First-principles data

compound & symmetry & functional & result \\
\hline
SrCaLaBiO6 & P-4n2 & hybrid DFT (HSE06) & computed energy gap 4.07 eV \\
orthorhombic CaY₃In₂ & Pmma & DFT (r2SCAN) & shortest Y–In bond length 3.10 Å; Ca–Ca nearest-neighbor distance 3.41 Å; Y–Y nearest-neighbor distance 3.41 Å \\
orthorhombic C₄H₄CuO₆ & P2₁2₁2 & r²SCAN+rVV10 & shortest H–O bond length 0.97 Å; shortest H–C bond length 1.09 Å; shortest C–O bond length 1.23 Å; shortest Cu–O bond length 1.92 Å \\
KBaSbO4 & I4mm & DFT (r2SCAN) & Ba quadrupolar coupling magnitude 29.4 MHz; highest Ba NQR frequency 14.7 MHz; EFG V_zz (Sb) -23.2 ×10²¹ V/m²; η_Q(Sb) 0.00; Sb quadrupolar coupling magnitude 305 MHz; highest Sb NQR frequency 91.4 MHz \\